First-principles data

HSE06+SOC predicts that holes in TeO3 (Pnna) has a Seebeck coefficient at 600 K (doping 1e+18 per cm³) of 750 μV/K, a Seebeck coefficient at 600 K (doping 1e+19 per cm³) of 552 μV/K, a Seebeck coefficient at 600 K (doping 1e+20 per cm³) of 355 μV/K and a Seebeck coefficient at 600 K (doping 1e+21 per cm³) of 170 μV/K.

r2SCAN meta-GGA gives K2Ti4O9 (#12) (temp. 300 K) a median speed (heat carriers along the best direction) of 2.3 km/s and a median lifetime (heat carriers along the best direction) of 1.8 ps.

r2SCAN meta-GGA predicts that ordered Ga0.25Al0.75N (#6) has a highest mode slope of 4.1 cm-1/GPa, a highest mode Gruneisen parameter of 1.15, a least Gruneisen parameter of modes from 50 cm-1 of -0.21 and a bulk modulus of 208 GPa.

r²SCAN+SOC gives holes in RuBr3 (Pmmn) (remark: The undoped crystal's own electrons and holes change the coefficient by 10 μV/K or more up to 10²⁰ per cm³ at 300 K, up to 10²¹ at 600 K and up to 10²¹ at 900 K, and the second set's often at heavier doping and lower temperature too. Those values, of which some even have their sign reversed, hang on the gap, and on giving electrons and holes the same relaxation time. r2SCAN usually makes a gap too narrow. HSE06 gives these bands a gap of 1.11 eV; The holes are so heavy that they may hop rather than move in bands, which the calculation assumes) a Seebeck coefficient at 600 K (doping 1e+18 per cm³) of -118 μV/K, a Seebeck coefficient at 600 K (doping 1e+19 per cm³) of -114 μV/K, a Seebeck coefficient at 600 K (doping 1e+20 per cm³) of -78 μV/K and a Seebeck coefficient at 600 K (doping 1e+21 per cm³) of 146 μV/K.

r²SCAN+rVV10 and r²SCAN gives Ba2AlSbSe5 (#36) a strongest Raman line of 197 cm-1, a strongest Raman line percent of area of 33, a strongest Raman line efficiency of 2300 ×10⁻⁹ per cm per sr, a total Raman efficiency of 6900 ×10⁻⁹ per cm per sr and a mean electronic permittivity of 7.06.

r²SCAN+rVV10 gives MgAl2Te3Se (#1) (temp. 300 K) a frequency below which heat is carried (50%) of 35 cm-1 and a frequency below which heat is carried (90%) of 82 cm-1.

r²SCAN+SOC predicts that mobile holes (h⁺) in Ge2TeS2 (#9) has a highest power factor over relaxation time (with a coefficient of at least 100 microvolt per K, 300 K) of 10 ×10¹⁰ W/(m K² s).

r2SCAN meta-GGA gives YMnAlS4 (#74) (temp. 300 K) a median free path (heat carriers) of 73 nm, a median speed (heat carriers) of 3.0 km/s and a median lifetime (heat carriers) of 21 ps.

HSE06+SOC gives mobile holes (h⁺) in ordered CuBSe0.5S1.5 (#5) a Seebeck coefficient at 300 K (doping 1e+18 per cm³) of 454 μV/K, a Seebeck coefficient at 300 K (doping 1e+19 per cm³) of 263 μV/K, a Seebeck coefficient at 300 K (doping 1e+20 per cm³) of 119 μV/K and a Seebeck coefficient at 300 K (doping 1e+21 per cm³) of 63 μV/K.

r2SCAN meta-GGA gives chalcopyrite ZnGeAs2 (#122) a highest phonon frequency of 283 cm-1, a highest longitudinal phonon frequency at gamma of 283 cm-1, a mean phonon frequency of 177 cm-1, a Debye temperature of the mean phonon frequency of 339 K, a widest phonon gap of 0 cm-1 and a zero point energy of 32.8 meV/atom. As measured, ZnGeAs2 (I-42d) has a Debye temperature of 263 K (from elastic constants).

r2SCAN meta-GGA gives chalcopyrite MgSiP2 a band edge's slope at 300 K (valence edge at a fixed lattice) of 0.20 meV/K, a band edge's zero point shift (valence edge at a fixed lattice) of 50 meV and a band edge's shift at 300 K (valence edge at a fixed lattice) of 87 meV.

r²SCAN+SOC gives chalcopyrite ZnSnN2 (#122) (remark: The undoped crystal's own electrons and holes change the coefficient by 10 μV/K or more up to 10¹⁹ per cm³ at 600 K and up to 10²⁰ at 900 K, and the second set's often at heavier doping and lower temperature too. Those values, of which some even have their sign reversed, hang on the gap, and on giving electrons and holes the same relaxation time. r2SCAN usually makes a gap too narrow. HSE06 gives these bands a gap of 1.18 eV) a undoped conductivity over relaxation time (a, 300 K) of 0.0015 ×10¹⁸ per Ω m s, a undoped conductivity over relaxation time (a, 600 K) of 0.16 ×10¹⁸ per Ω m s, a undoped conductivity over relaxation time (a, 900 K) of 0.84 ×10¹⁸ per Ω m s, a undoped conductivity over relaxation time (c, 300 K) of 0.0014 ×10¹⁸ per Ω m s, a undoped conductivity over relaxation time (c, 600 K) of 0.15 ×10¹⁸ per Ω m s and a undoped conductivity over relaxation time (c, 900 K) of 0.82 ×10¹⁸ per Ω m s.

HSE06+SOC gives n-type carriers in Ba2ScGaO5 (#74) a highest power factor over relaxation time (300 K) of 3.3 ×10¹⁰ W/(m K² s), a highest power factor over relaxation time (600 K) of 9.0 ×10¹⁰ W/(m K² s) and a highest power factor over relaxation time (900 K) of 16 ×10¹⁰ W/(m K² s).

r2SCAN meta-GGA gives ReTeS (#216) (temp. 600 K) a lattice thermal conductivity of 6.2 W/(m K), an isotopically pure lattice thermal conductivity of 6.3 W/(m K), a lattice thermal conductivity in 100 nm grains of 3.7 W/(m K), a lattice thermal diffusivity of 3.3 mm²/s, an isochoric heat capacity of 1.86 MJ/(m³ K) and a heat capacity weighted anharmonic linewidth percent of frequency of 0.70.

r2SCAN meta-GGA gives YB (#63) a plasma energy of 4.5 eV, a root mean square Fermi speed of 0.50 ×10⁶ m/s, a states of both spins at Fermi level of 0.59 per eV per atom, an electron phonon coupling lambda of 0.43, a transport electron phonon coupling of 0.46 and a phonon energy below which half of the transport coupling lies of 18 meV.

HSE06+SOC predicts that n-type carriers in SrSnO3 (#74) has a highest power factor over relaxation time (300 K) of 2.3 ×10¹⁰ W/(m K² s), a highest power factor over relaxation time (600 K) of 6.6 ×10¹⁰ W/(m K² s) and a highest power factor over relaxation time (900 K) of 12 ×10¹⁰ W/(m K² s).

r2SCAN meta-GGA gives CuNb2O6 (Pbcn) a rms displacement at 298 K (Cu, a) of 0.073 Å, a rms displacement at 298 K (Cu, b) of 0.064 Å, a rms displacement at 298 K (Cu, c) of 0.089 Å, a rms displacement at 298 K (Nb, a) of 0.063 Å, a rms displacement at 298 K (Nb, b) of 0.061 Å and a rms displacement at 298 K (Nb, c) of 0.062 Å.

r2SCAN meta-GGA gives HfMn6Ge6 (#191) a mean linear thermal expansion at 300 K of 12.2 ppm/K, a mean linear thermal expansion from 300 to 1000 K of 13.2 ppm/K, a fully quasi harmonic thermal expansion at 300 K of 13.2 ppm/K, an electrons part of thermal expansion of 0.3 ppm/K, a mean Gruneisen parameter at 300 K of 1.85 and a thermal pressure at 300 K of 5.1 MPa/K.

r2SCAN meta-GGA predicts that BaZnBe2(BO3)2F2 (#147) (temp. 600 K) has a median speed (heat carriers along the worst direction) of 1.8 km/s and a median lifetime (heat carriers along the worst direction) of 3.1 ps.

r²SCAN+U and HSE06 predicts that Ce2SeF4 (R-3m) has an electronic permittivity of 4.05, an ionic permittivity of 13.7, a refractive index of 2.01, a birefringence of 0.085, a reflectance below the gap of 0.113 and an electronic polarisability of 13.8 Å³ per formula unit.

r²SCAN+SOC gives MgHg3Te4 (I-42m) (remark: The undoped crystal's own electrons and holes change the coefficient by 10 μV/K or more up to 10¹⁸ per cm³ at 300 K, up to 10¹⁹ at 600 K and up to 10¹⁹ at 900 K, and the second set's often at heavier doping and lower temperature too. Those values, of which some even have their sign reversed, hang on the gap, and on giving electrons and holes the same relaxation time. r2SCAN usually makes a gap too narrow. HSE06 gives these bands a gap of 0.54 eV) a undoped conductivity over relaxation time (a, 300 K) of 0.026 ×10¹⁸ per Ω m s, a undoped conductivity over relaxation time (a, 600 K) of 0.36 ×10¹⁸ per Ω m s, a undoped conductivity over relaxation time (a, 900 K) of 1.0 ×10¹⁸ per Ω m s, a undoped conductivity over relaxation time (c, 300 K) of 0.025 ×10¹⁸ per Ω m s, a undoped conductivity over relaxation time (c, 600 K) of 0.34 ×10¹⁸ per Ω m s and a undoped conductivity over relaxation time (c, 900 K) of 0.99 ×10¹⁸ per Ω m s.

r²SCAN+SOC gives n-type carriers in LaSe2 (#14) (remark: The undoped crystal's own electrons and holes change the coefficient by 10 μV/K or more up to 10¹⁸ per cm³ at 600 K and up to 10¹⁹ at 900 K, and the second set's often at heavier doping and lower temperature too. Those values, of which some even have their sign reversed, hang on the gap, and on giving electrons and holes the same relaxation time. r2SCAN usually makes a gap too narrow. HSE06 gives these bands a gap of 0.66 eV) a Seebeck coefficient at 600 K (doping 1e+18 per cm³) of -148 μV/K, a Seebeck coefficient at 600 K (doping 1e+19 per cm³) of -276 μV/K and a Seebeck coefficient at 600 K (doping 1e+20 per cm³) of -111 μV/K.

r2SCAN meta-GGA gives ZnIn2GeO6 (R3) (remark: signs depend on the cell's orientation) an ions' part of the Pockels coefficient (r13) of -3.24 pm/V, an ions' part of the Pockels coefficient (r33) of -3.50 pm/V, an ions' part of the Pockels coefficient (r51) of -0.43 pm/V, an ions' part of the Pockels coefficient (r11) of -0.28 pm/V, an ions' part of the Pockels coefficient (r22) of -0.20 pm/V and an ions' part of the Pockels coefficient (r41) of 0.19 pm/V.

r2SCAN meta-GGA predicts that Sr6CdZr(BO3)6 (#148) (remark: without LO-TO splitting) has a top optical phonon of 1340 cm⁻¹.